r²SCAN gives a (111)-oriented surface of A15 V3Au (Pm-3n) a surface energy per unit area of 2.41 J m⁻².
r²SCAN+rVV10 gives a (221)-oriented surface of SrYGa3O7 (Cmm2) a surface energy per unit area of 1.26 J m⁻².
r²SCAN+rVV10 predicts that the (100) surface of YBi3S6 (P21/m) has a surface energy per unit area of 0.43 J m⁻².
r²SCAN+rVV10 gives a (110)-oriented surface of Mn3Fe (Pmmm) a surface energy per unit area of 2.09 J m⁻².
r²SCAN gives a (001)-oriented surface of Cu3In (Pmmn) a surface energy per unit area of 0.98 J m⁻².
r²SCAN gives a (321)-oriented surface of Tl2CdGeTe4 (I-42m) a surface energy per unit area of 0.24 J m⁻².
r²SCAN predicts that a (110)-oriented surface of monoclinic Gd2MoO6 has a surface energy per unit area of 0.89 J m⁻².
r²SCAN gives a (211)-oriented surface of La2ReO5 (I4/m) a surface energy per unit area of 0.84 J m⁻².
r²SCAN gives a (112)-oriented surface of AgCu2PS4 (I-42m) a surface energy per unit area of 0.39 J m⁻².
r²SCAN predicts that the (100) surface of CuGeON (Pmc21) has a surface energy per unit area of 1.55 J m⁻².
r²SCAN predicts that a (111)-oriented surface of K2InSb (Cmcm) (remark: perhaps lowered by a distortion) has a surface energy per unit area of 0.05 J m⁻².
r²SCAN+rVV10 predicts that a (150)-oriented surface of MgSn2Sb2 (Cmc21) has a surface energy per unit area of 0.43 J m⁻².
r²SCAN predicts that a (103)-oriented surface of Sc3O2N (Immm) has a surface energy per unit area of 1.36 J m⁻².
r²SCAN gives a (11-2)-oriented surface of CaAgZn (C2/m) a surface energy per unit area of 0.78 J m⁻².
r²SCAN predicts that a (01-12)-oriented surface of Zn3InGaO6 (R3m) (remark: may be polar) has a surface energy per unit area of 1.47 J m⁻².
r²SCAN+rVV10 predicts that a (0001)-oriented surface of Bi2InTe4 (R-3m) has a surface energy per unit area of 0.17 J m⁻².
r²SCAN+U gives a (0001)-oriented surface of NaNi2IO6 (R3) (remark: may be polar) a surface energy per unit area of 0.93 J m⁻².
r²SCAN predicts that a (110)-oriented surface of Cu7Ag (Fm-3m) has a surface energy per unit area of 1.58 J m⁻².
r²SCAN+rVV10 gives a (210)-oriented surface of AgCdSb (F-43m) a surface energy per unit area of 0.74 J m⁻².
r²SCAN+rVV10 gives a (01-13)-oriented surface of La3Sb2S (P-3m1) a surface energy per unit area of 0.82 J m⁻².
r²SCAN gives a (100)-oriented surface of Ba4In6O13 (Iba2) a surface energy per unit area of 0.92 J m⁻².
r²SCAN gives a (201)-oriented surface of GdFeO3-type TmVO3 (remark: may be polar) a surface energy per unit area of 1.70 J m⁻².
r²SCAN gives the (011) surface of SbO(AsO4) (P212121) (remark: may be polar) a surface energy per unit area of 1.16 J m⁻².
r²SCAN+U predicts that a (0001)-oriented surface of Mn2CrSbO6 (R3) has a surface energy per unit area of 0.75 J m⁻².
r²SCAN+rVV10 gives a (11-21)-oriented surface of KCuSe (P63/mmc) a surface energy per unit area of 0.54 J m⁻².
r²SCAN predicts that a (001)-oriented surface of telluropalladinite (Pd9Te4) has a surface energy per unit area of 0.76 J m⁻².
r²SCAN gives a (001)-oriented surface of HfTaRe (Imma) a surface energy per unit area of 3.21 J m⁻².
GGA-PBEsol predicts that a (101)-oriented surface of Y4Pd3Ga16 (P4/mmm) has a surface energy per unit area of 1.13 J m⁻².
r²SCAN+U gives a (011)-oriented surface of LiMnVO4 (Cmcm) a surface energy per unit area of 0.71 J m⁻².
r²SCAN+rVV10 predicts that the (10-14) surface of RbBiTe2 (R-3m) has a surface energy per unit area of 0.28 J m⁻².
r²SCAN predicts that the (110) surface of Cu(BF4)F (C2/c) has a surface energy per unit area of 0.17 J m⁻².
r²SCAN predicts that a (100)-oriented surface of HfTa5Nb6 (Immm) has a surface energy per unit area of 2.28 J m⁻².